When TiCl3 adsorbed on the Al-terminated Al3Ti(110) surface pre-covered by 10.7 C nm⁻² (surface cell area 1.4 nm²) is calculated with rev-vdW-DF2 (remark: the surface itself rearranges; a ligand has nearly left the adsorbed molecule; the layer has a lower arrangement that the search missed; may include a further rebuilding of the surface), the smallest bond length between Ti of the adsorbate and Al of the surface is 2.65 angstrom, the smallest bond length between Cl of the adsorbate and Al of the surface is 2.19 angstrom and the maximum Ti-Cl bond length within the adsorbate is 2.95 angstrom.